Simulation summary

## ordered LaCuGe0.5Sn0.5 (P-6m2)
HSE06 results
DOS within ~0.2 eV of E_F: 0.243 states/eV per atom

## PdSn2 (Fm-3m)
LDA results
DOS within ~0.2 eV of E_F: 0.370 states/eV per atom
mean magnitude of the group velocity on the Fermi surface: 9.754 10⁵ m/s
Voigt–Reuss–Hill shear modulus: 23.91 GPa
Young's modulus (Voigt–Reuss–Hill average): 66.52 GPa
elastic stiffness coefficient c11: 138.3 GPa
elastic stiffness coefficient c12: 83.73 GPa